First-principles data

α-PbO2-type CaCl2
functional: r²SCAN
calculated smallest valence-to-conduction band gap at the same k-point: 6.323 eV
observed: CaCl2 (Pnnm): band gap 10.5 eV (single crystal, XPS and quantum yield)